First-principles data

crystal, system, method, remark, +1/-1 CTL referenced to the 4H-SiC VBM [eV]
interstitial H near the interface of nitrided SiO2 on the polar faces of 4H-SiC, "3.5 Å into the amorphous SiO2 from interface 1, the Si face, (0001), of 4H-SiC against nitrided SiO2, bonded to 1 C at charge +1, bonded to 1 Si at charge -1", HISS, one site in one model; its depth differs with its charge; the same calculation in HSE06 missed its lab check, 3.33